| compound | symmetry | case | experiment | theory | result |
|---|---|---|---|---|---|
| NbCo2As3 | P-6m2 | no spin | - | r2SCAN+rVV10 | crystal density 8.18 g/cm³; energy of cohesion 4.72 eV/atom; D(EF) 0.422 per eV per atom |
| triclinic C2Cu4MnS2 | P1 | - | - | r2SCAN+rVV10 | heat of formation -0.24 eV/atom |
| hexagonal CsFe2O4 | P6322 | - | - | r2SCAN+U | crystal density 3.97 g/cm³; energy relative to competing phases 110 meV atom⁻¹ |
| tetragonal In2Sb4SnZn | I-4 | - | - | r2SCAN+rVV10 | calculated minimum direct band gap 0.15 eV |
| cubic F6In2Si | Fm-3m | - | - | r2SCAN+rVV10 | calculated VBM–CBM gap 3.92 eV |
| TiMnGe2 | Pbam | - | - | DFT (r2SCAN) | total magnetic moment per atom 0.00 μ_B/atom |
| Na2CoAlO4 | Pc | - | - | DFT (r2SCAN) | maximum local magnetic moment 2.80 Bohr magnetons; saturation magnetisation μ_0M_s 0.00 T; FM stabilisation energy against the most favourable competing order -4 meV per magnetic atom |
| hexagonal chromium disilicide | - | - | formation enthalpy = -100.5 kJ/mol (hexagonal, 298 K) | DFT (r2SCAN) | heat of formation -0.25 eV/atom |
| triclinic CaNiO4Sc | P-1 | - | - | r2SCAN+U | average volume per atom 11.4 Å³ per atom |
| tetragonal AsCa4S4Sc | I4/mmm | - | - | hybrid DFT (HSE06) | calculated VBM–CBM gap 0.65 eV |
| ZrSn2O6 | P-31m | - | - | DFT (r2SCAN) | heat of formation -2.39 eV/atom |
| rhombohedral BF4Hg | R-3m | - | - | rev-vdW-DF2 | crystal density 5.03 g/cm³; energy relative to competing phases 23 meV atom⁻¹ |